Computed values

Compound  Symmetry  System  experimental value  Method  Remark  Result
gallium antimonate  P21/c  -  -  hybrid DFT (HSE06)  -  theoretical direct band gap 3.10 eV
gamma-lithium metaborate  -  -  -  DFT (r2SCAN)  -  TD-DFT reflectivity R at λ = 58.4 nm 17.4 %; TD-DFT reflectivity R at λ = 30.4 nm 1.51 %; absorption length at 58.4 nm (TDDFT) 5.3 nm; absorption length at 30.4 nm (TDDFT) 18.8 nm
anatase titanium(IV) oxide  I41/amd  -  electron mass = 1 m_e (anatase, smallest effective mass, slightly oxygen-deficient)  HSE06 with spin-orbit coupling where it matters, over all directions  -  electron effective mass m* 0.64 m_e
HfZrN  Cmmm  (010) surface  -  DFT (r2SCAN)  -  work function 3.3 eV
Nb3Sb2Te5  I-43m  -  -  r²SCAN+rVV10  -  volumetric mass density 8.06 g/cm^3; ΔE vs. competing phases -22 meV/atom; cohesive energy E_c 4.34 eV per atom
ScIn3S6  R3  -  -  DFT (r2SCAN)  -  net magnetic moment μ 0.0 μB per atom
La2ScCu3Sb4  I-42d  temperature: 300, bands: hse06, doping: 20  -  Boltzmann transport at a constant relaxation time (r²SCAN's bands fitted to HSE06's, with spin-orbit coupling)  -  Seebeck coefficient at 300 K and a hole concentration of 10²⁰ cm⁻³ in the constant relaxation time approximation 82 μV/K; p-type conductivity mass at 300 K and a doping level of 10²⁰ cm⁻³ 0.56 m_e; N_v*K* for holes (p = 10²⁰ cm⁻³, T = 300 K) 1.1; maximum p-type power factor at 300 K (τ = 10 fs) 3.8 μW/(cm K²); doping-optimized p-type power factor along the most favorable axis at 300 K for a 10 fs scattering time 4.2 μW/(cm K²); p-type PF_best/PF_worst at 300 K and the optimal doping for the best axis 1.4
Be2PF  R-3m  -  -  r²SCAN+rVV10  -  heat of formation -1.4 eV per atom
LiMnCuAl  F-43m  (110) facet  -  DFT (r2SCAN)  -  work function 3.8 eV
SnTa2MoSe3S3  P3m1  -  -  DFT (r2SCAN)  -  bulk modulus B_0 46 GPa
MgPdO3  R-3  -  -  r²SCAN+rVV10  -  volumetric mass density 5.69 g/cm^3; ΔE vs. competing phases 12 meV/atom; cohesive energy E_c 4.51 eV per atom
Cr4C3N  Pmm2  (001) facet, non-spin-polarized  -  DFT (r2SCAN)  -  surface energy 3.2 J m⁻²
NbSiO4  I41/amd  (310) facet  -  DFT (r2SCAN)  -  surface energy 1.0 J m⁻²
BiRhS  P213  -  -  r²SCAN+rVV10  -  heat of formation -0.5 eV per atom
cubic perovskite barium metasilicate  Pm-3m  (110) facet  -  DFT (r2SCAN)  -  VBM depth below vacuum 5.2 eV
AlBP2  I-42d  carriers: electrons  -  PBEsol, with HSE06's band energies  -  electron mobility along the highest-mobility axis (full matrix elements) 1300 cm²/Vs; electron mobility perpendicular to the c axis in a tetragonal, trigonal or hexagonal crystal 1300 cm²/Vs; c-axis electron mobility (tetragonal, trigonal or hexagonal) 450 cm²/Vs; n-type weighted mobility μ_n(m_d*/m_0)^(3/2) 210 cm²/Vs; electron momentum relaxation time 190 fs; magnitude of the Seebeck coefficient at an electron concentration of 10¹⁸ cm⁻³ in that model 310 μV/K
dilithium acetylide  Immm  -  -  hybrid DFT (HSE06)  -  theoretical band gap 4.7 eV
nine-layer rhombohedral barium ruthenium trioxide  -  double counting: fixed, bands: r2scan, kelvin: 600  -  r²SCAN+DMFT at 600 K with no U on the anions and a fixed double counting  with mostly assumed scattering  paramagnetic DMFT electronic thermal conductivity at 600 K 6.2 W/m-K
HfZr7N8  Fm-3m  -  -  DFT (r2SCAN)  -  atomic volume 12 A^3/atom
SrGd2ThAs4  P2/c  -  -  hybrid DFT (HSE06)  -  theoretical band gap 0.1 eV
Li2PtIn  P63/mmc  -  -  DFT (r2SCAN)  -  shear modulus G 17 GPa; modulus of elasticity in tension 46 GPa
CsSbS2  C2/c  start: r²SCAN  -  GW (G0W0@r²SCAN)  -  theoretical band gap 3.1 eV
Be5Te4S  Cc  -  -  PBEsol, with the gap widened to HSE06's  -  ion-clamped dielectric constant (E_g increased to the HSE06 value) 6.5; static dielectric constant ε_0 with a scissor correction to the HSE06 gap 7.8
Al4As2S3  C2  -  -  DFT (r2SCAN)  -  bulk modulus B_0 51 GPa
Ag7NbS6  Pc  -  -  hybrid DFT (HSE06)  -  heat of formation -0.3 eV per atom
ZnGaAlO4  Imma  -  -  hybrid DFT (HSE06)  -  theoretical band gap 5.1 eV
AuIr3O8  Cmmm  -  -  DFT (r2SCAN)  -  heat of formation -0.7 eV per atom
Sr3CaB8O16  P2  (10-1) facet  -  DFT (r2SCAN)  -  surface energy 0.6 J m⁻²
In3AsSe3  Cm  (31-1) facet  -  r²SCAN+rVV10  -  surface energy 0.6 J m⁻²
CuBe3GaO5  R3m  -  -  DFT (r2SCAN)  without LO-TO splitting  highest-frequency Γ mode without LO–TO splitting 997 cm^-1
KP3  P1  -  -  LAK  -  atomic volume 28 A^3/atom
schafarzikite-type zinc antimonite  -  -  -  hybrid DFT (HSE06)  -  theoretical direct band gap 3.56 eV